{"compound": "rhombohedral SnIn2Pt4Ca", "space_group": "R-3m, rhombohedral", "method": "optB88-vdW", "N(E) within ~0.2 eV of EF [states/eV per atom]": 0.383}
{"compound": "orthorhombic Ni3Zr2", "space_group": "Cmce, orthorhombic", "method": "SevenNet-0 (machine-learned potential)", "E_form [eV atom⁻¹]": -0.41}
{"compound": "monoclinic Cu2SO3", "space_group": "P2_1/c, monoclinic", "method": "DFT-PBEsol", "E_form [eV atom⁻¹]": -0.75}
{"compound": "tetragonal Ga2Ir3Ta", "space_group": "P4/mmm, tetragonal", "system": "at 5 gigapascals", "method": "DFT (r2SCAN)", "unit-cell parameter a [Å]": 2.904, "lattice constant c [Å]": 10.09, "crystal density [g/cm3]": 17.50, "nearest-neighbor distance averaged over all atoms [Å]": 2.620, "average nearest-neighbor distance at the 8-coordinate Ga site [Å]": 2.589}
{"compound": "In2Pd6B", "space_group": "Fm-3m", "method": "DFT (r2SCAN)", "compression modulus [GPa]": 162}
{"compound": "orthorhombic Ni2CoTa", "space_group": "Amm2, orthorhombic", "system": "biaxial ε∥ = -1.5%, (001) plane", "method": "WC", "N(E) within ~0.2 eV of EF [states/eV per atom]": 0.385}
{"compound": "PtAuIn3", "space_group": "P2/m", "method": "DFT (r2SCAN)", "N(E) within ~0.2 eV of EF [states/eV per atom]": 0.297}
{"compound": "orthorhombic SnAl5Pd3Ru3", "space_group": "Cmm2, orthorhombic", "system": "biaxial ε∥ = +0.5%, (001) plane", "method": "TASK", "N(E) within ~0.4 eV of EF [states/eV per atom]": 0.205}
{"compound": "Pb3Cd2S5", "space_group": "R-3m", "method": "MACE-MPA-0 (machine-learned potential)", "elastic tensor component C44 [GPa]": 26.08, "Voigt-Reuss-Hill Poisson ratio ν_VRH": 0.342, "polycrystalline longitudinal sound velocity [km/s]": 3.516, "polycrystalline transverse sound velocity [km/s]": 1.722, "Debye characteristic temperature from elastic data [K]": 198.8}
{"compound": "trigonal TiW2S2Se4", "space_group": "P3m1, trigonal", "method": "DFT (LDA)", "theoretical band gap [eV]": 0.00}
{"compound": "LiCdInTe2Se", "space_group": "P1", "system": "P1 order with 50% unlike pairs", "method": "hybrid DFT (HSE06)", "volume [Å³/atom]": 31.5}
{"compound": "wurtzite ZnS", "space_group": "P6_3mc, hexagonal", "system": "sheared by +2.4% between the [1-100] and [11-20] axes", "expt.": "unstrained ZnS (2H, P63mc): band gap = 3.91 eV (2 K, gap at Gamma)", "method": "hybrid DFT (HSE06)", "theoretical band gap [eV]": 3.30}